First-principles data

| crystal | space group | system | theory | result | lab value |
|---|---|---|---|---|---|
| FeOsO4 | P-421m | - | r²SCAN+U | density 8.06 g/cm³ | - |
| Ta2CCl2 | R-3m | - | r2SCAN | magnetic moment 0.00 μB/atom | - |
| Eu2BiO2 | I4/mmm | - | r2SCAN | largest atomic moment 6.15 μB; magnetisation 1.29 T; size of the spin polarisation at Fermi level 89 %; lead of parallel spins over the best other order 0.0 meV per magnetic atom | - |
| K2LiNbO4 | Pc | - | r2SCAN | formation energy -2.45 eV/atom | - |
| NiAs-type IrSn | P63/mmc | no spin | r2SCAN | density 13.30 g/cm³; cohesive energy 5.45 eV/atom; states at Fermi level 0.368 per eV per atom | - |
| Ba2LaI7 | R-3m | - | r2SCAN | magnetic moment 0.00 μB/atom | - |
| Ag2MnV2O8 | P1 | - | r²SCAN+U | volume 13.2 Å³/atom | - |
| In2ZrI6 | P4/mnc | - | r²SCAN+rVV10 | formation energy -0.81 eV/atom | - |
| titanium monosulphide | P-6m2 | - | PBE | density 4.46 g/cm³; cohesive energy 5.66 eV/atom; states at Fermi level 0.17 per eV per atom | TiS (P63/mmc): density = 4.46 g/cm³ |
| KMnBi | P4/nmm | - | r²SCAN+rVV10 | volume 30.6 Å³/atom | - |
| Li2NbMoO4 | P-6m2 | - | r2SCAN | bulk modulus 163 GPa | - |
| RuO(SeO3) | C2/m | - | HSE06+D3 | volume 11.8 Å³/atom | - |
| K2Zn3Se4 | C222 | - | HSE06 | magnetic moment 0.00 μB/atom | - |
| Eu2Rh3Ir | P63/mmc | - | r2SCAN | magnetic moment 2.18 μB/atom | - |
| anti-K2NiF4-type Ca4As2O | - | - | the RPA on the volume (on PBEsol's orbitals) | volume by the RPA 22.82 Å³ per atom | - |
| LaMnSi | P4/nmm | - | r²SCAN with spin-orbit coupling in second variation | orbital moment of the most magnetic atom in r2SCAN -0.005 μB | - |